{"formula": "Rh6Ga2B", "sg": "Fm-3m", "xc": "DFT (r2SCAN)", "permittivity at 633 nm (ε1)": -0.55, "permittivity at 633 nm (ε2)": 35}
{"formula": "monoclinic Ca2Cu4Mg3", "sg": "C2/m, #12", "xc": "DFT (r2SCAN)", "interband ε2 (0.5 eV)": 95, "interband ε2 (0.75 eV)": 59, "interband ε2 (1 eV)": 40, "interband ε2 (1.25 eV)": 28, "interband ε2 (1.5 eV)": 19, "interband ε2 (2 eV)": 9.4}
{"formula": "tetragonal PTeU", "sg": "I4/mmm, #139", "xc": "DFT (r2SCAN)", "interband ε2 (0.5 eV)": 26, "interband ε2 (0.75 eV)": 22, "interband ε2 (1 eV)": 24, "interband ε2 (1.25 eV)": 22, "interband ε2 (1.5 eV)": 21, "interband ε2 (2 eV)": 13}
{"formula": "trigonal I6Li2U", "sg": "P-31c, #163", "xc": "r2SCAN+rVV10", "mean Bader charge (Li) [e]": 0.91, "mean Bader charge (U) [e]": 2.00, "mean Bader charge (I) [e]": -0.64}